Q: What does r²SCAN give for monoclinic ZrTiC (C2/m, no. 12)?
A: The a* − b* is -3.3.

Q: What does r²SCAN give for La5Sn2Bi2 (Cmce)?
A: The a* − b* is -1.5.

Q: What does r²SCAN give for rhombohedral Sc<sub>2</sub>In<sub>2</sub>Se (R-3m, no. 166)?
A: The a* − b* is -2.6.

Task: estimate the r²SCAN result for rhombohedral Ti<sub>2</sub>V<sub>2</sub>C<sub>3</sub> (R-3m, no. 166).
Answer: a* − b* -3.3

Q: What does GGA-PBEsol give for orthorhombic Sc<sub>3</sub>Ge<sub>4</sub> (Cmcm, no. 63) (wavelength: 633, thickness: 10)?
A: The a* − b* is 2.1.

Q: What does r²SCAN+rVV10 give for tetragonal TlAg<sub>4</sub>Se<sub>3</sub> (P4/mmm, no. 123)?
A: The a* − b* is -5.6.

Task: estimate the r²SCAN result for Sc2AsSe (P63/mmc).
Answer: a* − b* -1.3

Task: estimate the r²SCAN result for Zr3NbC4 (Cmmm).
Answer: a* − b* -0.3

Task: estimate the r²SCAN result for ErFeSi (P4/nmm).
Answer: a* − b* -0.2

Q: What does r²SCAN give for TbS (Pm-3m)?
A: The a* − b* is -9.5.

Task: estimate the r²SCAN result for CaPdBi2 (P4/nmm).
Answer: a* − b* -27.5

Task: estimate the r²SCAN result for orthorhombic Ti<sub>3</sub>NbC<sub>4</sub> (Cmmm, no. 65).
Answer: a* − b* 1.8

Q: What does r²SCAN give for CuAu2AsSe4 (I-4)?
A: The a* − b* is -14.5.

Task: estimate the r²SCAN+rVV10 result for orthorhombic Pd<sub>3</sub>Ag<sub>5</sub> (Cmmm, no. 65).
Answer: a* − b* -3.2

Q: What does r²SCAN give for orthorhombic Ti<sub>4</sub>SiC<sub>2</sub> (Cmcm, no. 63) (wavelength: 633, thickness: 10)?
A: The a* − b* is -1.4.

Task: estimate the r²SCAN result for hexagonal Hf<sub>2</sub>TiN (P6<sub>3</sub>/mmc, no. 194).
Answer: a* − b* 1.9

Task: estimate the r²SCAN result for rhombohedral Fe<sub>5</sub>Co<sub>2</sub> (R-3m, no. 166).
Answer: a* − b* 0.6

Q: What does GGA-PBEsol give for trigonal ZrTa<sub>2</sub>C<sub>3</sub> (P-3m1, no. 164) (wavelength: 633, thickness: 10)?
A: The a* − b* is 11.4.

Task: estimate the r²SCAN result for tetragonal HfTa<sub>2</sub>N (P4/nmm, no. 129).
Answer: a* − b* 2.7

Task: estimate the r²SCAN result for cubic Mg<sub>3</sub>Pd<sub>4</sub>Bi (Im-3m, no. 229).
Answer: a* − b* -7.7

Task: estimate the r²SCAN result for cubic NpBi<sub>3</sub> (Pm-3m, no. 221).
Answer: a* − b* -4.0

Q: What does r²SCAN give for orthorhombic Y<sub>4</sub>Ni<sub>3</sub>Al (Pmm2, no. 25)?
A: The a* − b* is -0.8.

Task: estimate the r²SCAN result for Sc3TiNi4 (P4/mmm).
Answer: a* − b* 9.4

Task: estimate the r²SCAN result for A15 Ta<sub>3</sub>Sb.
Answer: a* − b* 5.1